compound  space group  theory  signed distance to the hull of all other phases (positive above) [meV per atom]  cohesive energy per atom [eV atom⁻¹]
monoclinic LiSi2P5  C2/m, no. 12  r2SCAN+rVV10  58  3.87